Compound	Symmetry	Case	Method	Result
BiAuCs2	Cmcm	-	r2SCAN	volume 44.7 Å³/atom
HfBe2	P6/mmm	uniaxial ε_[11-20] = +2.25%, ε⊥ = 0	LDA	calculated E_gap 0.00 eV